DFT results

otherwise H-covered Si(001)-2×1, band of the antisymmetric Si-C stretch of C bonded to four Si (mixed with the Si-Cl stretch of Cl bonded to Si; the lower in wavenumber of 2 such; one mode per cell) at the reacting site after the step SiH2Cl2(g) → SiH2Cl* + Cl* (at the two atoms of one dimer (bare Si and bare C)), 2.4 nm² cell
functional: DFT (PBEsol)
remark: not checked against measurements; the product may have lower forms
infrared intensity (per cell, field normal to the surface): 28 km/mol

amorphous silicon oxycarbide with 9% C and no H (modelled as Si42C10O64), reaction Si-O + HBr → Si-Br + H-O of one molecule with one Si-O bond, lowest found in a search over such bonds
functional: PBE0-D3(BJ) on r2SCAN+rVV10 geometries
remark: the same calculation in r2SCAN+rVV10 missed its lab check on reaction energies; the glass is a bond-switching model
reaction energy (from the free gas and the empty glass, negative if favourable): -1.24 eV

amorphous In-Ga-Zn oxide (In:Ga:Zn = 5:1:3), O atom (bonded to 2 In and 2 Zn; 3.98 Å from the defect) at interstitial H (charge -1; as a hydroxyl; nearest metals Zn at 2.6 Å, Zn at 2.6 Å, In at 2.6 Å, In at 2.6 Å and Ga at 2.7 Å)
functional: LAK on r2SCAN geometries
remark: such values missed their lab check; a learned potential made the glass; metals trap two of the electrons, and in HSE06 such forms are almost never as stable as charge +1; includes a lasting rearrangement of the glass
quadrupole coupling C_Q of ¹⁷O: 2.72 MHz

Mo at the coincidence interface of Cu(111) with N-terminated wurtzite AlN(000-1), one solute atom per 0.72 nm², matched at 13:9 surface cells, rotated by 13.9°, AlN strained by -2.2% and -2.2%
functional: RPBE
remark: the same calculation in r2SCAN missed its lab check; an idealized interface, with no sites tried inside the AlN; the cell's two interfaces act on each other across the thin layer; the fracture surfaces are metastable; the conductor would break within itself first
Rice-Wang change in the work of separation per solute atom (negative if embrittling) (solute on the Cu fracture surface): 0.13 eV

F-covered monoclinic ZrO2(-111), 18.0 F atoms/nm², ligand transfer F* + TiCl4 → Cl* + TiFCl3, which hands Cl to a top Zr atom (originally bonded to 5 F and 3 O; already with 1 Cl in place of as many F), 1.33 nm² cell
functional: RPBE//r2SCAN+rVV10
remark: r2SCAN+rVV10 missed its lab check on barriers; the saddle may be that of another motion; the starting surface has a lower form; the surface is metastable, as it has a lower form
activation barrier (from the adsorbed state): 1.31 eV
transition-state energy (relative to the separated reactants): 1.66 eV
reverse barrier (from an intermediate): 0.10 eV

O diffusion along the Σ9 (221)[1-10] symmetric tilt grain boundary in fcc Ag
functional: RPBE
remark: the same calculation in r2SCAN missed its lab check
segregation energy from its most stable site in bulk Ag (negative if bound): -0.53 eV

GaAs, Si-Sn pair (Si_{As}–Sn_{Ga}), in its lowest form at each charge
functional: HSE06 hybrid DFT
relaxation volume (charge 0): 9.3 Å³
slope of the formation energy with tensile biaxial strain in the (001) plane (charge 0): -48 meV/%
slope of the formation energy with tensile strain under uniaxial stress along [110] (charge 0, minimum over orientations): -24 meV/%
slope of the formation energy with tensile strain under uniaxial stress along [110] (charge 0, maximum over orientations): -23 meV/%

SiH4(ads) → SiH3(ads) + H(ads) on Si-terminated tetragonal WSi2(112), CH3-precovered at 4.8 nm⁻², 1.24 nm² cell
functional: harmonic transition-state theory on RPBE//rev-vdW-DF2
remark: the saddle is mainly another motion than the bond's breaking
log10 of the backward rate constant in s⁻¹ (300 °C, per site at unit coverages): 4.0
log10 of the reaction probability per collision from the gas (300 °C, if the layer doesn't block it): -16.8